[DFT-PBEsol] NpCo2 (Fd-3m): formation energy = -0.04 eV per atom
[DFT-PBEsol] monoclinic Ga3BN3P (Cm), at 6 GPa: density of states within about 0.2 eV of the Fermi level = 0.048 states/eV per atom